Calculated properties

Te in Pm-3m
functional: rSCAN
calculated band gap: 0.0 eV
experiment: Te (P3121): band gap = 0.33 eV (0 K)

CaSr3S4 in P4/mmm
functional: GLLB-SC
calculated band gap: 4.9 eV

Heusler MnRh2Si
functional: HSE06
calculated band gap: 0.0 eV

Ba2LaNbO6 in R-3
functional: GGA-PBEsol
calculated band gap: 3.2 eV